r2SCAN+rVV10 predicts that a Si atom (bonded to 4 I) of intact adsorbed SiI4 on clean NiAl(110) surface (adsorbate coverage of 1.08 per nm²) (remark: at best metastable, as a reacted form is lower) has a d_min(Si–I) of 2.45 Å, a max. Si-I bond distance of 2.58 Å and a vertical distance above the highest heavy atom of the adsorbate-free surface of 4.2 Å.